First-principles data

Within DFT (r2SCAN), the (101) surface of AgCu9 [P4/m] (12.2 Å film) is found to have a calculated band gap of 0.0 eV.